Calculated properties

1. hydroxylated monoclinic ZrO₂(1̄11) facet bearing 4.5 bridging OH groups per square nanometer, reaction RuCpEt(CO)2 → Ru(C5H5)(CO)2* + Et* (RuCpEt(CO)2 = dicarbonyl(cyclopentadienyl)(ethyl)ruthenium), 1.33 nm² cell: rev-vdW-DF2//r²SCAN+rVV10 (remark: not checked against measurements) energy of the adsorbed products relative to the separated reactants 0.52 eV
2. initially clean amorphous HfO₂ with 7.5 O atoms per nm² each replaced by 2 Cl, 1.20 nm² cell: rev-vdW-DF2//r²SCAN+rVV10 (remark: a rebuilt layer, which a real surface needn't reach; one patch of a glass that a learned potential made; the slab may be too thin) change in the vacuum level from the unmodified surface, with potentials aligned deep in the slab 1.92 eV
3. gas-phase dissociative ionization e⁻ + n-C3F7OCH3 → CF3CF2CF2OCH2 + H⁺ + 2 e⁻, parent molecule: heptafluoropropyl methyl ether: B2GP-PLYP-D3(BJ)//ωB97X-D3(BJ) (remark: this method's mean absolute error is over its lab check's limit) thermochemical threshold at 0 K 17.78 eV
4. β-Si3N4 [P63/m], Mg on Si's site, charge -1, spin 1/2, about Cs symmetry, nucleus: Si with 4 N at 1.73 Å, 4.17 Å from the atom with the most spin, mean of 2 alike: PBEsol on HSE06 geometries (remark: the isotropic part lacks core polarization) Fermi-contact hyperfine coupling a for silicon-29 1.33 MHz, anisotropic ²⁹Si hyperfine constant b (A∥ = a + 2b) -0.15 MHz